Simulation summary

monoclinic zirconia, Hf-N pair (Hf_Zr–N_O), charge +2, spin 1/2, on the O site with 3 Zr at a mean 2.09 Å, about C1 symmetry, nucleus: O with 3 Zr at 2.07 to 2.17 Å, 2.63 Å from the atom with the most spin by HSE06 => principal component of A(¹⁷O) with the smallest absolute value 0.19 MHz, intermediate-magnitude principal value of the ¹⁷O hyperfine tensor -0.21 MHz, ¹⁷O principal hyperfine coupling constant (largest in magnitude) -14.3 MHz, core-polarisation term of the isotropic ¹⁷O HFCC 3.80 MHz
monoclinic hafnium oxide, vanadium dopant on a Hf site, charge 0, spin 1/2, about C1 symmetry, nucleus: O with 3 Hf at 2.14 to 2.25 Å and 1 V at 2.18 Å, 2.18 Å from the atom with the most spin by HSE06 => principal component of A(¹⁷O) with the smallest absolute value -2.53 MHz, intermediate-magnitude principal value of the ¹⁷O hyperfine tensor 3.29 MHz, ¹⁷O principal hyperfine coupling constant (largest in magnitude) 7.01 MHz, core-polarisation term of the isotropic ¹⁷O HFCC -0.52 MHz
β-gallium oxide, Fe-Li pair (Fe_Ga–Li_Ga), charge +1, spin 3, on the Ga site with 4 O at a mean 1.84 Å and the Ga site with 6 O at a mean 2.00 Å, about C1 symmetry, nucleus: O with 2 Ga at 1.89 to 2.01 Å and 1 Li at 1.92 Å, 3.54 Å from the atom with the most spin by HSE06 => principal component of A(¹⁷O) with the smallest absolute value 10.2 MHz, intermediate-magnitude principal value of the ¹⁷O hyperfine tensor 10.6 MHz, ¹⁷O principal hyperfine coupling constant (largest in magnitude) -51.8 MHz, core-polarisation term of the isotropic ¹⁷O HFCC 17.7 MHz
C-type yttrium oxide, Al-Al pair (Al_Y–Al_Y), charge -1, spin 1/2, on the Y site with 6 O at a mean 2.28 Å and the Y site with 6 O at a mean 2.28 Å, about C1 symmetry, nucleus: O with 4 Y at 2.23 to 2.35 Å, 4.47 Å from the atom with the most spin by HSE06 => principal component of A(¹⁷O) with the smallest absolute value -11.6 MHz, intermediate-magnitude principal value of the ¹⁷O hyperfine tensor -11.9 MHz, ¹⁷O principal hyperfine coupling constant (largest in magnitude) -22.5 MHz, core-polarisation term of the isotropic ¹⁷O HFCC 2.29 MHz